α-LiBi, silver incorporated on the bismuth sublattice, sublattice concentration 1/16 by DFT (r2SCAN) -> average distance from the impurity site to the 12 nearest atoms 3.157 Å, relative change in volume per atom -1.374 %
Pb4Sb (P-1, triclinic), indium incorporated on the lead sublattice (next to 10 Pb and 2 Sb), sublattice concentration 1/28 by DFT (PBE) (remark: doubtful: the cells may differ in a second way, such as a distortion that only some of them made, so their differences needn't come from the stated change) -> average distance from the impurity site to the 12 nearest atoms 3.534 Å